crystal; symmetry; theory; ΔE_f [eV/atom]
HgAsP; I2_12_12_1; PET-OMat-S (machine-learned potential); 0.09